## Ni8Sb in I4/mmm, (110) surface plane, film thickness 10.6 Å
HSE12s results
DOS within ~0.2 eV of E_F: 0.227 states/eV per atom
spin polarization ratio near the Fermi energy: 15.31 %
maximum atom-resolved spin moment: 1.116 Bohr magnetons

## NbS2 in R3m, two-dimensional crystal, layer number N = 1
DFT (r2SCAN) results
DOS within ~0.2 eV of E_F: 0.622 states/eV per atom

## YbFe2Ge2 in I4/mmm, (100) surface plane, film thickness 5.8 Å
DFT (r2SCAN) results
remark: 4f moments left out
DOS within ~0.2 eV of E_F: 0.582 states/eV per atom
spin polarization ratio near the Fermi energy: -22.60 %
maximum atom-resolved spin moment: 2.352 Bohr magnetons

## Mn3Co2 in C2/c
PBEsol+SOC results
DOS within ~0.2 eV of E_F: 1.373 states/eV per atom